Calculated properties

1. TaSbO5 in Pm, under an applied pressure of 12 GPa: RPBE atomic volume 12.7 A^3/atom
2. CdZn3S4 in P3m1, under biaxial strain of +1% in the (0001) plane: Stillinger-Weber (force field) atomic volume 21.2 A^3/atom
3. InGaPAs in R3m: PET-OMat-S (machine-learned potential) atomic volume 25.2 A^3/atom
4. Hf3Zr2CN4 in R3m: PET-OMat-S (machine-learned potential) atomic volume 12.0 A^3/atom
5. Al2AsSb in P3m1: PBEsol atomic volume 26.0 A^3/atom
6. NbCoPb in F-43m: PBEsol atomic volume 17.8 A^3/atom
7. LaBi3O8 in Cm, under biaxial strain of +3% in the (100) plane: MACE-MPA-0 (machine-learned potential) atomic volume 16.1 A^3/atom
8. Co2NiCu2 in P3m1, -1.5% strain applied along the [0001] axis: EAM (force field) atomic volume 11.3 A^3/atom